Calculated properties

Nb₄VGe₃(100) surface [I4/mcm, No. 140], 10.0 Å film | HSE12s | computed band gap 0.00 eV
Ni₂AsSe₂ [P6₃/mmc, No. 194], free-standing 2D crystal, 1 layer | rev-vdW-DF2 | computed band gap 0.00 eV
Ni₃Cu₅In₄(101̄0) surface [P3̄m1, No. 164], 7.4 Å film | PBEsol | computed band gap 0.00 eV
V₁₁Pt [Immm, No. 71] | r2SCAN+SOC | computed band gap 0.00 eV
CuIn2Se3Cl [Cm], (010) surface, 8.2 Å film | r2SCAN | computed band gap 0.67 eV
Mg₃Y₃Au₂Ga(101̄0) surface [P6̄2m, No. 189], 6.6 Å film | HSE06 | computed band gap 0.00 eV
BaAgSn [P4/nmm], (100) surface, 4.9 Å film | HSE06 | computed band gap 0.00 eV
GdZnAsO [P4/nmm], (100) surface, 7.9 Å film | HSE06 | computed band gap 1.54 eV
BaZn₂Sb₂, (100) slab, about 13 Å thick (on the ordered crystal's own axes), with Cd for the outermost Zn | HSE06 | computed band gap 0.00 eV
MgYAuCu, (110) slab, about 7 Å thick, with Ag for the outermost Au | HSE06 | computed band gap 0.00 eV
ordered Hg₀.₅Zn₀.₅S(112̄0) surface [R3m, No. 160], 4.0 Å film | HSE06 | computed band gap 2.89 eV
Nb₃W₄Mo₄, (100) slab, about 14 Å thick (on the ordered crystal's own axes), with Al for the outermost W | HISS | computed band gap 0.00 eV
Au₂SnBi, (001) slab, about 8 Å thick ({10-10} on the underlying hexagonal axes) | HSE06 | computed band gap 0.00 eV
Pb₄HgSe₅ [C2/m, No. 12] | r2SCAN | computed band gap 0.37 eV
Fe2Pd6Au [Fmmm] | HSE06 | computed band gap 0.00 eV
Cs2PbSn2Te4 [C2/m], (010) surface, 6.6 Å film | HSE03 | computed band gap 1.38 eV